Formula	Space group	System	Functional	Remark	Result
IrCu	P-6m2, No. 187	-	DFT-PBE	-	bulk modulus 233 GPa
TaMoS4	P-6m2, No. 187	under 3 GPa	PBE+D3(BJ)	-	density of states within about 0.2 eV of the Fermi energy 0.396 states/eV per atom
ScGe2SbTe5	P3m1	-3% biaxial strain in the (0001) plane	rev-vdW-DF2	-	ΔE vs. the undeformed cell 14.41 meV atom⁻¹; average in-plane stress (σxx + σyy)/2 (tensile > 0) -2.714 GPa
TiGeO4	F-43m, No. 216	constrained to the SiGeO4 lattice	DFT-r2SCAN	doubtful	hole effective mass (harmonic mean over directions) 2.323 mₑ